gas-phase dissociation CH2NMe2⁻ → NMe2⁻ + CH2, parent molecule: dimethylaminomethyl radical | ωB97M-V//ωB97X-D3(BJ) (remark: not checked against measurements; the ion is at best metastable) | energy of dissociation at 0 K: 3.33 eV
gas-phase dissociation AlHMe2⁻ → AlHMe + CH3⁻ | ωB97M-V//ωB97X-D3(BJ) (remark: not checked against measurements; the ion is at best metastable) | energy of dissociation at 0 K: 3.47 eV
reaction Mo(C6H6)(CO)⁺(g) → Mo(C6H6)(g) + CO⁺(g) | ωB97M-V//ωB97X-D3(BJ) (remark: not checked against measurements) | energy of dissociation at 0 K: 9.72 eV
gas-phase dissociation Zn(OAc)2⁻ → Zn(OAc)⁻ (rearranged) + OAc | ωB97M-V//ωB97X-D3(BJ) (remark: not checked against measurements) | energy of dissociation at 0 K: 3.13 eV
the gas-phase dissociation SiCl2BrI⁺ → SiCl2Br⁺ + I | ωB97M-V//ωB97X-D3(BJ) (remark: not checked against measurements) | energy of dissociation at 0 K: 0.93 eV
loss of I⁺ from gas-phase InBrI⁺ leaving neutral InBr | ωB97M-V//ωB97X-D3(BJ) (remark: not checked against measurements) | energy of dissociation at 0 K: 3.57 eV
gas-phase reaction ZrI⁻ → Zr⁻ + I | ωB97M-V//ωB97X-D3(BJ) (remark: not checked against measurements; includes a large, rough spin-orbit shift; an atom's spin-orbit lowering may be too small) | energy of dissociation at 0 K: 4.08 eV
the gas-phase dissociation InFBr⁻ → InF + Br⁻ | ωB97M-V//ωB97X-D3(BJ) (remark: not checked against measurements) | energy of dissociation at 0 K: 1.22 eV
unimolecular decomposition NiOF⁻ → F⁻ + NiO in vacuum | ωB97M-V//ωB97X-D3(BJ) (remark: not checked against measurements; the double hybrid and the other functionals disagree) | energy of dissociation at 0 K: 4.34 eV
gas-phase dissociation InH(OiPr)⁻ → InH⁻ + OiPr | ωB97M-V//ωB97X-D3(BJ) (remark: not checked against measurements) | energy of dissociation at 0 K: 3.49 eV
gas-phase dissociation SiF2(OSiMe3)⁺ (rearranged) → SiF(OSiMe3) + F⁺ | ωB97M-V//ωB97X-D3(BJ) (remark: not checked against measurements) | energy of dissociation at 0 K: 16.02 eV
the gas-phase dissociation ZrH2F2⁺ (rearranged) → ZrHF2 + H⁺ | ωB97M-V//ωB97X-D3(BJ) (remark: not checked against measurements) | energy of dissociation at 0 K: 7.98 eV
gas-phase dissociation Ti(OiPr)3⁺ → Ti(OiPr)2 + OiPr⁺ (rearranged) | ωB97M-V//ωB97X-D3(BJ) (remark: not checked against measurements) | energy of dissociation at 0 K: 3.77 eV
unimolecular gas-phase decomposition of the rearranged CH2FCH2 monocation to CH2FCH + H⁺, parent molecule: 2-fluoroethyl radical | ωB97M-V//ωB97X-D3(BJ) (remark: not checked against measurements; a ground state's spin is unsure) | energy of dissociation at 0 K: 10.50 eV
gas-phase dissociation MoCl5(SMe2)⁺ → MoCl4(SMe2)⁺ + Cl | ωB97M-V//ωB97X-D3(BJ) (remark: not checked against measurements; far from the other functionals; a ground state's spin is unsure) | energy of dissociation at 0 K: 1.11 eV
gas-phase dissociation GaMeCl⁺ → GaMe + Cl⁺ | ωB97M-V//ωB97X-D3(BJ) (remark: not checked against measurements) | energy of dissociation at 0 K: 8.92 eV